{"formula": "InGaZnO4 in a low-density amorphous state at 5.24 g/cm³", "case": "Zn atom (bonded to 5 O; 3.99 Å from the defect) at an O vacancy (charge 0; the missing O was bonded to 2 In, 1 Ga and 1 Zn; nearest metals Ga at 1.6 Å, Zn at 1.7 Å, In at 2.5 Å, In at 3.2 Å and Ga at 3.8 Å)", "xc": "r²SCAN", "remark": "not checked against measurements; a learned potential made the glass; with the core hole its sign may differ", "initial-state Zn 1s binding-energy shift (relative to its element's mean in the defect-free film) [eV]": -0.28, "initial-state Zn 1s binding-energy shift (relative to the same atom without the defect) [eV]": 0.05}
{"formula": "methylated amorphous SiO2 (a model of SiOCH), with 2.8 Si-CH3 and 1.4 OH per nm²", "case": "reaction iPrOH → OiPr* + H* (by O-H scission, opening one of the surface's Si-O bonds; iPrOH = isopropanol), 1.45 nm² cell", "xc": "ωB97M-V//r2SCAN+rVV10", "remark": "not checked against measurements; one patch of a glass that a learned potential made; the slab may have a lower form", "reaction energy (from the separated reactants to the adsorbed products) [eV]": -0.16}
{"formula": "bare Cu(111) surface", "case": "ordered monolayer of the sulfonic acid C4H10O3S (R-SO3H → RSO3* + ½ H2, R = butyl)", "xc": "BEEF-vdW on rev-vdW-DF2 geometries", "remark": "not checked against measurements; a small difference, which magnifies errors", "reaction energy per added molecule (on going from 3.64 to 4.55 per nm², negative if favourable) [eV]": -1.0, "reaction energy per added molecule (on going from 4.55 to 5.21 per nm², negative if favourable) [eV]": 0.8}
{"formula": "cyclo[BBB] adsorbed on Ru(0001)", "xc": "RPBE//rev-vdW-DF2", "remark": "the same calculation in rev-vdW-DF2 missed its lab check; some starts fell apart, so it may be short-lived", "formation energy (against BH3(g) and H2(g)) [eV]": -2.35}
{"formula": "gaseous Ga(CF3)", "case": "name: (trifluoromethyl)gallium", "xc": "ωB97M-V without VV10//ωB97X-D3(BJ)", "dipole moment [D]": 3.08}
{"formula": "isolated Ru adatom on Mo(110) with 25% Zn in the top layer", "xc": "r2SCAN+rVV10", "remark": "this method missed its lab check on metal adatoms; the added element's arrangement is assumed", "adsorption energy from the free atom (negative if bound) [eV]": -5.988}
{"formula": "4H-SiC", "case": "C_Si–V_Si pair, 4H polytype, charge -1, spin 3/2, on the hexagonal site of Si and the quasi-cubic site of Si, about Cs symmetry, nucleus: Si with 4 C at 1.82 to 1.90 Å, 3.79 Å from the atom with the most spin, mean of 2 alike", "xc": "DD-PBE0 on HSE06 geometries", "remark": "the isotropic part lacks core polarization", "isotropic ²⁹Si hyperfine coupling a [MHz]": 9.21, "axial ²⁹Si hyperfine coupling b (A∥ = a + 2b) [MHz]": -0.22}
{"formula": "c-Si", "case": "Sb_Si–N_i pair, charge +1, spin 1/2, about Cs symmetry, nucleus: N with 3 Si at 1.73 to 1.77 Å, part of the defect, 1.73 Å from the atom with the most spin", "xc": "HSE", "remark": "sensitive to the k-mesh; rough, as it's sensitive to the k-mesh", "isotropic ¹⁴N hyperfine coupling a [MHz]": 4.20, "axial ¹⁴N hyperfine coupling b (A∥ = a + 2b) [MHz]": 1.05}
{"formula": "EtI adsorbed on hydroxylated monoclinic HfO2(-111), with 2.3 terminal OH and 2.3 bridging OH per nm²", "case": "coverage 0.76 per nm², intact", "xc": "rev-vdW-DF2//r2SCAN+rVV10", "remark": "not checked against measurements", "adsorption energy (negative if bound) [eV]": -0.70}
{"formula": "bare W(100)", "case": "one impact of a neutral 15 eV He atom, incident along the normal, on a line that passes 1.63 Å from W at the top and 1.06 Å from W 1.5 Å below the top, slab at 0 K, depths below the host's highest atom, negative above it", "xc": "r2SCAN molecular dynamics", "remark": "one trajectory, not a mean", "kinetic energy of the slab (at 16.3 fs) [eV]": 0.10, "kinetic energy of the slab (at 20 fs) [eV]": 0.42, "kinetic energy of the slab (at 23.6 fs) [eV]": 0.70, "kinetic energy of the slab (at 32.7 fs) [eV]": 1.82, "kinetic energy of the slab (at 69 fs) [eV]": 3.15, "kinetic energy of the slab (at 100.7 fs) [eV]": 2.61}
{"formula": "polar o-phase (Pca21) ZrO2 (100) film with 2 layers of metal ions and vacuum on both sides", "case": "polar axis: c, in-plane lattice: relaxed, reference area: as cut, adsorbates: none", "xc": "r2SCAN+rVV10", "remark": "not checked against measurements; the film left that phase as it relaxed, and what it became depends on the search", "effective coordination number in cation layer 1 (counted from the surface, mean of both faces)": 4.9}
{"formula": "gas-phase dissociative electron attachment e⁻ + BMe2I → BMe2 + I⁻", "xc": "ωB97M-V//ωB97X-D3(BJ)", "remark": "not checked against measurements", "thermochemical threshold energy at 0 K [eV]": 0.76}